When an Y-for-Pu substitution (YPu) in cubic Laves phase PuIr2 (1/8 substitution) is calculated with DFT (PBEsol), the mean density of states in a window of roughly ±0.4 eV centred on EF is 1.981 states/eV per atom, the DOS spin polarization near EF is 69.51 %, the total spin moment per cell is 33.47 μ_B and the maximum local spin moment is 4.749 μ_B.